m-HfO₂ (110) slab in vacuum (P21/c, 4 cation layers), before adsorption
functional: one-shot HSE06 on r2SCAN+rVV10 orbitals and geometries
remark: not checked against measurements; the k-mesh can miss a band edge
electron affinity measured from the bulk EC to the mean of the two surface vacuum levels: 1.23 eV

B19 MoPt
functional: TASK
remark: not checked against measurements
(ρ₀λ)_a, constant mean free path: 8.59 ×10⁻¹⁶ Ω m²
ρ₀λ product along b (constant mean free path approximation): 7.34 ×10⁻¹⁶ Ω m²
resistivity–mean free path product for transport along c, constant-λ approximation: 18.4 ×10⁻¹⁶ Ω m²
product of bulk resistivity and electron mean free path, averaged over current directions, with constant mean free path: 9.78 ×10⁻¹⁶ Ω m²

4H-SiC [P63mc], Ti on Si's site next to interstitial N, 4H polytype, charge -1, Cs symmetry
functional: RPBE at r2SCAN's lattice
bond length r(N–C) in the defect centre: 1.383 angstrom

amorphous InGaZnO4, Zn atom (neighbours O at 1.98, 2.12, 2.14 and 2.20 Å; H at 1.64 Å; nearest metal Zn at 2.69 Å; 1.64 Å from the defect) at an O vacancy holding one H (charge -1; as H on metal; the missing O was bonded to 1 In, 1 Ga and 2 Zn; nearest metals Zn at 1.9 Å, Zn at 2.1 Å, In at 2.7 Å, Ga at 2.7 Å and Zn at 3.1 Å)
functional: r2SCAN ΔSCF
remark: not checked against measurements; a learned potential made the glass; metals trap two of the electrons, and in HSE06 such forms are almost never as stable as charge +1; without the cell's charged background, about 0.2 eV higher per unit of positive charge
Zn 2p XPS binding energy shift vs. the mean over Zn atoms in the defect-free film: 0.02 eV

antipolar orthorhombic (Pbca) HfO2 with Zr on 75% of the cation sites, with the dopants filling adjacent cation planes in turn, normal to the polar phase's c axis, no external stress, supercell composition Zr₂₄Hf₈O₆₄
functional: HSE06 on r2SCAN+rVV10 geometries
remark: not checked against measurements
total energy difference with respect to the polar Pca2_1 polymorph: -8.9 meV per formula unit

Si, W at an interstitial site, charge +1, spin 1/2, about C3v symmetry, nucleus: Si with 4 Si at 2.35 to 2.36 Å, 4.53 Å from the atom with the most spin, mean of 3 alike
functional: PBEsol on HSE06 geometries
remark: sensitive to the k-mesh; the isotropic part lacks core polarization
isotropic HFCC of ²⁹Si: -8.19 MHz
axial component b of the ²⁹Si hyperfine tensor (A∥ = a + 2b): -0.45 MHz

gas-phase reaction Al(tBu)Cl2 → AlHCl2 + Me2C=CH2
functional: PBE0-D3(BJ)
remark: the same calculation in ωB97M-V missed its lab check
enthalpy of activation at 298 K (one step): 141.5 kJ mol⁻¹
single-step entropy of activation, ΔS‡, at 298 K and 1 bar: -25 J/(mol K)

dissociative electron attachment to gas-phase IrCl(NH₂) yielding Cl⁻ and Ir(NH₂)
functional: r2SCAN-D4//ωB97X-D3(BJ)
remark: not checked against measurements; a ground state's spin is unsure
minimum energy thermochemically required for the reaction at 0 K: 0.52 eV

bilayer of WSSe (S-W-Se from the bottom) on MoSSe (S-Mo-Se from the bottom) sliding from AbA BcB to AbA CaC stacking, sites labeled bottom to top, uppercase for anions and lowercase for cations, strained to the same lattice parameter
functional: r2SCAN+rVV10
remark: not checked against measurements
lattice parameter: 3.236 angstrom
biaxial strain of the MoSSe (S-Mo-Se from the bottom) layer: 0.02 %
magnitude of the electrostatic potential step across a lone MoSSe layer on this lattice: 0.741 V
biaxial strain of the WSSe (S-W-Se from the bottom) layer: -0.02 %
magnitude of the electrostatic potential step across a lone WSSe layer on this lattice: 0.716 V
change in the electrostatic potential step (top vacuum minus bottom vacuum): 102.7 mV

corundum-type Ga₂O₃, Ga-site Ta, defect charge +2, conc. 1E20 cm-3, w/o free-carrier scattering, directional avg.
functional: HSE06 (partly with r2SCAN force constants) + T-matrix and Boltzmann transport
remark: the same calculation in r2SCAN missed its lab check on dopants that give free carriers; the defect's scattering is probably a little low
relative decrease in lattice thermal conductivity κL at 300 K: 18 %
300 K thermal resistivity rise due to defects: 15 m K/kW

polar orthorhombic (Pca21) HfO2 with Sr on 6.25% of the cation sites and compensating vacancies on 3.12% of the O sites, with the dopants filling adjacent cation planes in turn, normal to the polar phase's c axis, stress-free, Hf30Sr2O62 cell
functional: r2SCAN+rVV10
mean Bader net atomic charge on strontium: 1.59 e
mean Bader net atomic charge on hafnium: 2.72 e
mean Bader net atomic charge on oxygen: -1.37 e

gas-phase reaction BiH2(SiH3) → BiH2 + SiH3
functional: CCSD(T)//PBE0-D3(BJ)
remark: not checked against measurements
bond dissociation enthalpy, ΔH_298: 215.9 kJ mol⁻¹

wurtzite-structure AlN with 16.7% of its cation sites occupied by Sc, (0001) film, +1% epitaxial strain, one Al₄₀Sc₈N₄₈ SQS supercell
functional: DFT (LDA)
remark: the same calculation in HSE06 missed its lab check
calculated VBM–CBM gap (counting any defect levels): 3.51 eV

alpha-quartz SiO2 [P3221], interstitial H next to interstitial H, charge -1, spin 1/2, about C2 symmetry, nucleus: Si with 4 O at 1.58 to 1.63 Å, 2.71 Å from the atom with the most spin, mean of 2 alike
functional: r2SCAN on HSE06 geometries
remark: this charge is never the stable one
Voronoi spin population of the atom: 0.002 electrons

interstitial O in amorphous In2O3, at a site where it rests at charge 0 as a peroxide ion, with O bonded to In at 2.16 Å, In at 2.22 Å, and O bonded to In at 2.11 Å, In at 2.33 Å, In at 2.53 Å
functional: DD-PBE0
remark: a learned potential made the glass; not checked against measurements, and a related check on crystals missed; one site in one model
(-2/0) charge transition level below the CBM: 0.57 eV
(-2/0) charge transition level above the VBM: 2.09 eV

the reaction TiI* → Ti* + I* on Si-terminated C54-TiSi2(111) precovered with 8.8 Si per nm², 1.36 nm² cell
functional: r2SCAN+rVV10//rev-vdW-DF2
remark: the same calculation in rev-vdW-DF2 missed its lab check on clean surfaces' barriers; no saddle was found on the path
activation energy along the proposed path, from the adsorbed reactant: 0.93 eV
maximum of the proposed path's energy profile (separately adsorbed products set to zero): 0.22 eV
gas-referenced peak energy of the proposed pathway relative to that on the bare surface: -0.08 eV